DFT results

According to rev-vdW-DF2, the reaction AlH2(acac)* → AlH(acac)* + H* on Al-terminated θ-CuAl2(001) (acac: acetylacetonate) (remark: this method missed its lab check; the surface itself rearranges) has a forward barrier Ea,fwd, referenced to the adsorbed reactant of 0.75 eV.